Calculated properties

gas-phase dissociative ionization e⁻ + AlF3(py) → AlF2(py)⁺ + F + 2 e⁻, py: pyridine; r²SCAN-D4//ωB97X-D3(BJ) (remark: not checked against measurements); minimum energy thermochemically required for the reaction at 0 K 12.68 eV
gas-phase EI fragmentation SnClI$_{3}$ + e⁻ → [SnClI$_{2}$]⁺ + I + 2e⁻; ωB97M-V//ωB97X-D3(BJ) (remark: not checked against measurements); minimum energy thermochemically required for the reaction at 0 K 10.23 eV
the gas-phase dissociative electron attachment e⁻ + CF3CHFCF3 → CF3CHFCF2 + F⁻, parent molecule: 1,1,1,2,3,3,3-heptafluoropropane; B2GP-PLYP-D3(BJ)//ωB97X-D3(BJ) (remark: not checked against measurements); minimum energy thermochemically required for the reaction at 0 K 1.83 eV
gas-phase ion-pair formation e⁻ + PH2(OtBu) → PH(OtBu)⁺ + H⁻ + e⁻; B2GP-PLYP-D3(BJ)//ωB97X-D3(BJ) (remark: not checked against measurements); minimum energy thermochemically required for the reaction at 0 K 9.96 eV
gas-phase EI fragmentation TiOI + e⁻ → [TiO]⁺ + I + 2e⁻; CCSD(T)//ωB97X-D3(BJ) (remark: not checked against measurements; some of this molecule's thresholds have a large triples correction); minimum energy thermochemically required for the reaction at 0 K 10.12 eV
TaCl$_{5}$⁺ + CO + 2e⁻ channel in electron ionization of gas-phase TaCl$_{5}$(CO); r²SCAN-D4//ωB97X-D3(BJ) (remark: not checked against measurements); minimum energy thermochemically required for the reaction at 0 K 10.53 eV
ionizing collision of an electron with a free W(O)H molecule producing WH + O⁺ + 2e; B2GP-PLYP-D3(BJ)//ωB97X-D3(BJ) (remark: not checked against measurements); minimum energy thermochemically required for the reaction at 0 K 21.02 eV
gas-phase DEA reaction SbO$_{2}$Cl + e⁻ → SbOCl⁻ + O; PBE0-D3(BJ)//ωB97X-D3(BJ) (remark: not checked against measurements); minimum energy thermochemically required for the reaction at 0 K 0.11 eV